DFT results

Pbcn Hf0.5Zr0.5O2 (101) slab in vacuum (8 cation layers), indexed on a 4.9 × 5.7 × 5.2 Å cell, Hf and Zr in alternate planes, with 2 H2O taken up on each face per 41 Å² cell by r2SCAN+rVV10 (remark: not checked against measurements; it may have no barrier to the lower form; sensitive to the arrangement of H; only metastable) => (d_7,8 − d_bulk)/d_bulk for cation planes numbered from the face with higher E_vac -7.2 %